* cubic Br4Ge19P4 in P-43n: DFT (r2SCAN) volume 21.2 Å³/atom
* monoclinic intermetallic Ba4Sr3Mg2 in C2/m: DFT (r2SCAN) energy of formation 0.02 eV/atom
* rhombohedral barium palladium fluoride (BaPdF6) in R-3m: DFT (r2SCAN) hole mass (in the ab plane) 4.9 m_e, hole mass (along c) 13 m_e
* orthorhombic intermetallic Y2PdAgGa4 in Amm2: DFT (r2SCAN) unscreened plasma energy of free electrons 3.48 eV, least unscreened plasma energy over polarisations 2.98 eV, lowest plasmon 13.68 eV, plasmonic quality −ε1/ε2 at 633 nm 0.02, sunlight absorbed by an opaque piece 43 %, daylight through a 10 nm film 24 %
* monoclinic BaCI2N2Sr in Cm: r2SCAN+rVV10 calculated least direct gap 4.22 eV, calculated band gap with spin-orbit coupling 3.96 eV
* CaP in P-62m: DFT (r2SCAN) gap slope with pressure -4.3 meV/GPa, calculated gap slope with log volume 0.24 eV, calculated least direct gap slope with log volume 0.54 eV, hydrostatic bulk modulus 56.6 GPa
* PdCd in P4/mmm: DFT (r2SCAN) bulk modulus 129 GPa
* triclinic CsO8S2Ti in P-1: hybrid DFT (HSE06) sizes of the largest moments within atomic spheres (Ti) 0.73 μB
* La8CuAl2 in C2/m: DFT (r2SCAN) bulk modulus 36 GPa
* rhombohedral sodium indium plutonium iodide (NaIn2PuI6) in R3: r2SCAN+rVV10 energy above hull 45 meV/atom, cohesive energy 2.91 eV/atom, density 4.92 g/cm³, formation energy with spin-orbit coupling -0.998 eV/atom
* monoclinic intermetallic LaPdZn11 in C2/m: DFT (r2SCAN) width of hyperbolic range 0.00 eV, mean interband ε2 from 800 to 2500 nm 53
* tetragonal intermetallic Ti2AgSn in P4/mmm: DFT (r2SCAN) elastic constant (C11) 163 GPa, elastic constant (C12) 94.7 GPa, elastic constant (C13) 79.4 GPa, elastic constant (C33) 185 GPa, elastic constant (C44) 80.4 GPa, elastic constant (C66) 84.7 GPa